According to r2SCAN, Ag diffusion via vacancies in NiAl [Pm-3m] (on Al's site, paired with a vacancy of Al) (remark: this method missed its lab check) has an E_a for diffusion at constant c_v of 2.05 eV.